bare (1̄11) surface of monoclinic HfO₂, surface Hf atom (bonded to 6 O, and to N of the adsorbate; 0.9 Å below the adsorbate-free surface's top heavy atom; one of 2 alike) beside intact adsorbed Sn(NMe2)4, surface concentration Γ = 0.76 nm⁻² | r2SCAN+rVV10 | length of the shortest hafnium–oxygen bond: 2.07 Å | length of the longest hafnium–oxygen bond: 2.34 Å | r(Hf_surf–N_ads): 2.28 Å